DFT results

A surface Zr atom (bonded to 6 O, and to N of the adsorbate; 1.5 Å below the adsorbate-free surface's top heavy atom) beside the adsorbed product of the step O-Zr(NMe2)3* + H2O → O-Zr(NMe2)2(OH)* + HNMe2 (earlier: Zr(NMe2)4 binds at O-H and loses NMe2 as HNMe2) on ZrO₂(1̄11) (monoclinic, hydroxylated, bridging OH at 4.5 nm⁻²) (θ = 0.75 nm⁻²) was studied in r2SCAN ΔSCF on r2SCAN+rVV10 geometries (remark: its lab check passed, but had no case like this; the product may have lower forms; less sure for a transition metal in a compound), where its XPS chemical shift of Zr 3d5/2 from the substrate component equals -0.08 eV, its Zr 3d5/2 XPS shift due to initial-state effects, measured from the substrate's own peak equals -0.09 eV and its final-state (screening) contribution to the Zr 3d5/2 binding energy shift from the substrate line equals 0.01 eV.